DFT results

With r²SCAN+rVV10, we obtain for HF-loaded (5.7 per nm²) GaN(0001) with 75 % F coverage relative to top-layer Ga (1.05 nm² slab cell) (remark: a rebuilt layer, which a real surface needn't reach; from a provisional projection; the polar slab has an unscreened field) a mean ICOHP of the intact back bonds to Ga before the modification (surface F bonded to 1 H of the added atoms) of -4.29 eV and a mean ICOHP of the intact back bonds to Ga after the modification (surface F bonded to 1 H of the added atoms) of -4.53 eV.